First-principles data

## monoclinic Li₃BN₂, p-type transport
r2SCAN + spin-orbit coupling results
Seebeck coefficient (1e+18 cm⁻³ doping, 900 K): 786 μV/K
Seebeck coefficient (1e+19 cm⁻³ doping, 900 K): 588 μV/K
Seebeck coefficient (1e+20 cm⁻³ doping, 900 K): 391 μV/K
Seebeck coefficient (1e+21 cm⁻³ doping, 900 K): 203 μV/K